First-principles data

1. InAs (F-43m) with Zr replacing 3.12% of the In atoms (5.6×10²⁰ cm⁻³), periodic array of neutral dopants, at the undoped r2SCAN+rVV10 lattice, site symmetry 222, no spin-orbit coupling: LAK on r2SCAN geometries (remark: not checked against measurements; another form is close in energy, and other methods may prefer it; dopant states pin the Fermi level, so the carrier count is an estimate) mean energy of the lowest majority-spin Zr d level in the conduction band (above the valence band edge) 1.07 eV, bottom of the lowest majority-spin Zr d level in the conduction band (above the valence band edge) 1.02 eV, top of the lowest majority-spin Zr d level in the conduction band (above the valence band edge) 1.12 eV, filling of the lowest majority-spin Zr d level in the conduction band 92 %, share on Zr of the lowest majority-spin Zr d level in the conduction band 69 %